DFT results

UMn2Ge2 in I4/mmm, +1.2% biaxial strain in the (001) plane
functional: hybrid DFT (HSE06)
density of states within about 0.2 eV of the Fermi level: 0.310 states/eV per atom
spin polarisation near the Fermi level: -10.74 %
largest spin moment on one atom: 4.108 μB

PbMg$_{2}$As$_{2}$O$_{8}$ in R$\bar{3}$
functional: SevenNet-0 (machine-learned potential)
bulk modulus: 60 GPa

CuAgPtNiAl$_{4}$ in Pmmm
functional: DFT (r2SCAN)
remark: doubtful: it includes the strain energy of another functional's geometry
energy of formation: -0.5 eV per atom

HfZrS3Se in Pm
functional: rev-vdW-DF2
remark: without LO-TO splitting
top optical phonon: 312 cm⁻¹